Calculated properties

Ga2InN3 (C222, no. 21) by DFT (PBEsol) => a-axis lattice constant 4.657 Å, b 13.94 Å, unit cell dimension c 4.672 Å, D_calc 6.487 g/cm3, average nearest-neighbour interatomic distance 1.989 Å
Pb2SnS3 (Immm, no. 71) by DFT (PBEsol) => a-axis lattice constant 4.132 Å, b 5.850 Å, unit cell dimension c 12.41 Å, D_calc 6.969 g/cm3, average nearest-neighbour interatomic distance 2.900 Å, shortest Pb–neighbor distance in the first coordination shell 2.926 Å